Computed values

Calculations on an F atom (bonded to Si; one of 2 alike) of intact adsorbed SiF2 on Ru(0001) surface with a monolayer of hydrogen adsorbed at fcc hollow sites (coverage = 0.99/nm2) with r2SCAN+rVV10 (remark: a bond of the surface opens) yield a bond length F-Si of 1.59 Å and a height above the adsorbate-free surface's top heavy atom of 3.2 Å.
With HSE06 hybrid DFT, we obtain for Ca on In's site in In3AlAs4 (space group P-43m) (an ordered alloy, with the pure elements as reservoirs) (remark: not checked against measurements) a formation energy with Fermi level in mid gap of -0.08 eV, a most stable charge with Fermi level in mid gap of -1 e and a formation energy with Fermi level at valence band top (charge -1) of 0.43 eV.
With rev-vdW-DF2, we obtain for Cp abstraction from adsorbed AlH2Cp, giving adsorbed AlH2 and adsorbed Cp, on Al/Ru-terminated RuAl(110) (remark: this method missed its lab check; only an estimate, as no saddle converged; further bonds break past the saddle) an energy of the transition state relative to the gas-phase reactant of -3.56 eV.
With HSE06 + one-dimensional multiphonon theory, we obtain for a lanthanum atom occupying an aluminum lattice site complexed with the oxygen vacancy in α-alumina (net spin moment: 0 μB for charge 0, 1 μB for charge -1) (remark: such values missed their lab check badly, and real capture can be far faster) a direct multiphonon capture cross-section at 300 K (electron capture at charge 0) of 7.7e-17 cm², a direct multiphonon capture cross-section at 150 K (electron capture at charge 0) of 1.2e-16 cm², a direct multiphonon capture cross-section at 450 K (electron capture at charge 0) of 5.7e-17 cm², a direct multiphonon capture coefficient at 300 K (electron capture at charge 0) of 1.5e-09 cm³/s and an activation energy of the capture cross-section near 300 K (electron capture at charge 0) of -0.02 eV.
Calculations on an O atom (in C5H12CuNO; bonded to C and Cu; accepting an H bond from O) of the adsorbed product of the step O-H* + Cu(dmap)2 → O-Cu(dmap)* + Hdmap (dmap = 1-dimethylamino-2-propoxo) on α-cristobalite SiO2(101) with 4.9 single silanols per nm² (coverage 0.61 per nm²) with r2SCAN ΔSCF on r2SCAN+rVV10 geometries (remark: not checked against measurements; the product may have lower forms) yield a core-level O 1s binding-energy shift (relative to O bonded to 2 H in gaseous H2O) of -2.85 eV, an initial-state part of the O 1s shift (relative to O bonded to 2 H in gaseous H2O) of 0.43 eV and a final-state (screening) part of the O 1s shift (relative to O bonded to 2 H in gaseous H2O) of -3.28 eV.
Calculations on vacancy-mediated migration of iridium in niobium trialuminide (space group I4/mmm, No. 139) (substituting for Al, as a complex with a vacant Al site) with PBEsol on r2SCAN geometries (remark: not checked against measurements; activation energies built on it missed their lab check) yield a migration barrier (within the (001) plane) of 1.78 eV, a upper bound on the migration barrier (in all three dimensions) of 1.95 eV and a top of the highest hop in which the guest moves (above the lowest guest-vacancy pair) of 1.78 eV.
With PBEsol on HSE06 geometries, we obtain for a carbon atom occupying an oxygen lattice site complexed with a scandium atom occupying a hafnium lattice site in ordered Hf0.5Zr0.5O2 (space group Pc, No. 7) (polar orthorhombic phase, Hf and Zr in alternate (001) planes, charge +2, spin 1/2, on the O site with 1 Hf and 2 Zr at a mean 2.11 Å, about C1 symmetry, nucleus: O with 1 C at 1.41 Å, 2 Zr at 2.19 to 2.35 Å and 1 Hf at 2.25 Å, 1.41 Å from the atom with the most spin) an isotropic ¹⁷O hyperfine coupling a of -3.31 MHz, an axial ¹⁷O hyperfine coupling b (A∥ = a + 2b) of -10.8 MHz, a quadrupole coupling eQVzz/h of ¹⁷O of -6.00 MHz and a net spin on the atom (in its Voronoi cell) of 0.067 electrons.
Calculations on a Si atom (bonded to 3 H, and to 3 Mo of the surface) of intact adsorbed SiH3 on bare Mo(110) (coverage 0.89 per nm²) with r2SCAN on r2SCAN+rVV10 geometries (remark: at best metastable, as a reacted form is lower) yield a Bader charge of Si (ground state) of 1.18 e, a Bader charge of Si (with the core hole, counting its charge) of 0.19 e and an adsorbate's gain of Bader electrons with the core hole (which overstates the charge transfer) of 1.08.
Calculations on an In atom (bonded to 5 O at 2.05 to 2.18 Å) in a-In–Ga–Zn–O with cation ratio In:Ga:Zn = 3:2:1 (defect-free quenched configuration #6) with r2SCAN with semicore states (remark: such values missed their lab check, which had only other elements; a learned potential made the glass) yield a quadrupole coupling C_Q of ¹¹⁵In of 162 MHz.
Calculations on an adlayer of AlF on Rh(100) (1.16 nm² cell) with harmonic free energies on RPBE//rev-vdW-DF2 (remark: not checked against measurements; rough, and ignores reactions) yield an equilibrium coverage (300 °C, under 10 Pa of AlF) of 12.0 per nm² and an equilibrium coverage (400 °C, under 10 Pa of AlF) of 12.0 per nm².
With HSE06 on r2SCAN geometries, we obtain for an O atom (bonded to 1 Ga and 2 Zn; to 2 Ga and 2 Zn without the defect; 3.68 Å from the defect) at an O vacancy (charge +2; the missing O was bonded to 1 Ga and 2 Zn; nearest metals Zn at 1.8 Å, Ga at 1.9 Å, Zn at 2.2 Å, Ga at 3.1 Å and Zn at 3.4 Å) in amorphous Ga-Zn oxide (Ga:Zn = 1:2) (remark: such values missed their lab check; a learned potential made the glass; includes a lasting rearrangement of the glass) a quadrupole coupling C_Q of ¹⁷O of -5.02 MHz.
With LAK + Landauer transport, we obtain for Mg at the Σ19 (331)[1-10] symmetric tilt grain boundary in fcc Al (substitutional (Al replaced), solute loading 2.88 atoms per nm²) (remark: the same calculation in r2SCAN missed its lab check on pure metals' clean boundaries; may not be converged) a specific resistance added to the clean boundary's of 0.059 fΩ m², a specific resistance of 0.441 fΩ m², a mean electron reflection probability of 37.2 % and a Landauer conductance per area of 0.8446 ×10¹⁵ S/m².
Calculations on vacancy-mediated migration of molybdenum in vanadium nitride (space group P-6m2, No. 187) (V-site substitutional–vacancy pair, vacancy also on the V site) with r2SCAN meta-GGA (remark: this method missed its lab check) yield an activation energy of diffusion at a fixed vacancy concentration of 2.78 eV.
With rev-vdW-DF2, we obtain for Rh(CH2CHCH2)(CO)2/RhSi(011) (MnP-type, b < a < c setting, Si-terminated) with 12.6 H/nm² preadsorbed (lateral cell area: 1.58 nm²) (remark: the layer rearranges into a higher form than its reference, and a lower one may exist) a net Bader charge on the adsorbate of -0.90 e, a work function change on adsorption of -0.16 eV and a highest harmonic wavenumber of the adsorbate of 3149 cm-1.
With PBEsol on r2SCAN geometries, we obtain for a scandium atom occupying an osmium lattice site in OsAl (space group Pm-3m, No. 221) (Δμ_i ≤ 0 and vacancy E_f ≥ 0 as the only bounds on the rich limits, no limits from other compounds) (remark: not checked against measurements) a solution energy (Os-rich, Sc from bulk Sc) of 0.08 eV and a solution energy (Al-rich, Sc from bulk Sc) of -0.63 eV.
Calculations on a Zn atom (bonded to 4 O at 1.90 to 2.06 Å) in a-GaZnO (Ga:Zn = 1:1) (defect-free quenched configuration #8) with r2SCAN with semicore states (remark: such values missed their lab check; a learned potential made the glass) yield a quadrupole coupling C_Q of ⁶⁷Zn of 25.0 MHz.
With r2SCAN meta-GGA, we obtain for a germanium atom occupying a gallium lattice site complexed with an indium atom occupying a gallium lattice site in wurtzite gallium nitride (defect charge of +1) (remark: such values missed their lab check) an initial-state N 1s binding-energy shift from the perfect crystal (one atom 1.2 Å from the defect's centre) of 0.82 eV, an initial-state N 1s binding-energy shift from the perfect crystal (mean over 2 atoms 2.5 Å from the defect's centre) of 0.97 eV, an initial-state N 1s binding-energy shift from the perfect crystal (mean over 2 atoms 2.6 Å from the defect's centre) of 0.24 eV, an initial-state N 1s binding-energy shift from the perfect crystal (one atom 3.3 Å from the defect's centre) of 0.91 eV, an initial-state N 1s binding-energy shift from the perfect crystal (one atom 3.5 Å from the defect's centre) of 0.21 eV and an initial-state N 1s binding-energy shift from the perfect crystal (one atom 3.6 Å from the defect's centre) of 0.45 eV.
Calculations on antipolar o-ZrO2 (Pbca) with 3.12% Be cation substitution compensated by 1.56% vacancies on the O sublattice (coherent with the (001) plane of the polar phase at 0% biaxial strain, in its own most stable orientation, one SQS supercell (Zr31BeO63)) with HSE06 on r2SCAN+rVV10 geometries (remark: not checked against measurements) yield a calculated band gap (counting any defect levels) of 5.34 eV.
Calculations on F occupying the oxygen site in a-InGaZnO4 (at an O site with original bond lengths of 1.84 and 1.88 Å (Ga–O) and 2.03 Å (Zn–O), E_F at the CBM, relative to ½F2 and ½O2) with r2SCAN meta-GGA (remark: a learned potential made the glass; not checked against measurements; one site in one model; includes a lasting rearrangement of the glass) yield a formation energy (charge +1) of -1.00 eV.
Calculations on the reaction Si-CH3 + H2S → Si-SH + CH4 of one molecule with one Si-CH3 bond in Si22C22O33H66 supercell representing low-k OSG (SiCOH) with one terminal methyl per Si (at a representative bond of 1.84 Å, the attacked Si has O at 1.62, 1.63 and 1.63 Å and C at 1.84 Å, the leaving C has 3 H and 1 Si at angles of 111°, 111°, 111° to the bond) with r2SCAN on r2SCAN+rVV10 geometries (remark: the same calculation in r2SCAN+rVV10 missed its lab check on reaction energies; the glass is a bond-switching model) yield a reaction energy (from the free gas and the empty glass, with the by-product removed to the gas, negative if favourable) of -0.62 eV.
With r2SCAN+rVV10//rev-vdW-DF2, we obtain for SiHCl3* dissociation to SiCl3* + H* on the Ru/Si termination of CsCl-type RuSi(110), Cl-precovered at 7.2 nm⁻² (lateral cell area: 0.97 nm²) (remark: the same calculation in rev-vdW-DF2 missed its lab check on clean surfaces' barriers; the layer rearranges into a higher form than its reference, and a lower one may exist; a lower path may have been missed; DFT didn't follow the whole path) an activation barrier from the adsorbed reactant of 1.04 eV and an energy of the transition state relative to the gas-phase reactant of 0.63 eV.
Calculations on an aluminum atom occupying a silicon lattice site complexed with an aluminum atom occupying a silicon lattice site in disilicon dinitride oxide (space group Cmc21, No. 36) (charge state 0, total spin 1, approximate point group C1) with DD-PBE0 on HSE06 geometries yield a net spin on all the Al atoms of -0.01 electrons, a net spin on all the N atoms of 1.89 electrons, a net spin on all the O atoms of 0.11 electrons and a net spin on all the Si atoms of 0.00 electrons.
With LC-ωPBE-D3(BJ)/SMD//B3LYP-D4, we obtain for the wet-etch scission of the Si-Si bond of the Si-rich SiN_x model cluster SiH2(NH2)-SiH3 by OH⁻ (3 extra explicit H2O, [etchant] = 1 M, associative pathway) (remark: this method missed its lab check) a Gibbs energy barrier at 25 °C (largest rise from the reactants or any minimum reached first) of 46.3 kJ/mol and a log10 of the Eyring rate per bond in s⁻¹ (25 °C, 1 mol/L of etchant) of 4.7.
With rev-vdW-DF2, we obtain for CH adsorbed on Al-terminated Ni2Al3(10-11) (remark: this method missed its lab check) a formation energy (against CH4(g) and H2(g)) of 0.09 eV.